Computed values

crystal  system  method  remark  result
gas-phase reaction Cr(Me-amd)3 → Cr(Me-amd)2 + Me-amd  Me-amd: N,N'-dimethylacetamidinato  PBE0-D3(BJ)  not checked against measurements  bond dissociation enthalpy at 298 K 257.0 kJ/mol; reaction entropy at 298 K and 1 bar 168 J/(mol K)
the gas-phase dissociative electron attachment e⁻ + Co(CO)(NO)(PF3) → Co(CO)(NO) + PF3⁻  -  PBE0-D3(BJ)//ωB97X-D3(BJ)  not checked against measurements  thermochemical threshold energy at 0 K 1.49 eV